First-principles data

α-cristobalite SiO2(101) with 4.9 single silanols per nm², band of the O-H stretch of weakly hydrogen-bonded OH bonded to Si (2 modes per cell) at the reacting site after the step Al-O-H* + HfCl4 → Al-O-HfCl3* + HCl (earlier: AlMe3 monomer binds at O-H and loses Me as CH4, then H2O replaces the grafted group's Me with OH, releasing CH4 (twice)), 1.6 nm² cell
functional: r2SCAN+rVV10
remark: such values missed their lab check in r2SCAN+rVV10; the product may have lower forms; rough for a hydrogen-bonded group
band position with Morse anharmonic correction: 3572 cm⁻¹

hydroxyl-terminated α-Al2O3(0001) (15.3 μ-OH/nm²), band of the O-H stretch of weakly hydrogen-bonded OH bonded to two Al and Mo (one mode per cell) at the reacting site before the step O-H* + (O)2MoF4* → (O)3MoF3* + HF (earlier: MoF6 binds at O-H and loses F as HF, then the grafted group loses F as HF to another O-H), 1.4 nm² cell
functional: r2SCAN+rVV10
remark: such values missed their lab check in r2SCAN+rVV10; rough for a hydrogen-bonded group
band position with Morse anharmonic correction: 3574 cm⁻¹

amorphous InGaZnO4 with 6.9 OH per nm², band of the O-H stretch of hydrogen-bonded OH bonded to In and Zn (one mode per cell) at the reacting site before the step O-H* + AlMe3 → O-AlMe2* + CH4, 1.2 nm² cell
functional: r2SCAN+rVV10
remark: such values missed their lab check in r2SCAN+rVV10; one small patch, and a learned potential made the glass; rough for a hydrogen-bonded group
band position with Morse anharmonic correction: 3484 cm⁻¹

β-Si3N4(0001) (NH2: 6.0 nm⁻², NH: 6.0 nm⁻²), band of the N-H stretch of hydrogen-bonded NH2 bonded to Hf and Si (one mode per cell) at the reacting site before the step N-HfCl(NH2)2* + NH3 → N-Hf(NH2)3* + HCl (earlier: HfCl4 binds at N-H and loses Cl as HCl, then NH3 replaces the grafted group's Cl with NH2, releasing HCl (twice)), 1.5 nm² cell
functional: r2SCAN+rVV10
remark: such values missed their lab check in r2SCAN+rVV10; rough for a hydrogen-bonded group
band position with Morse anharmonic correction: 2980 cm⁻¹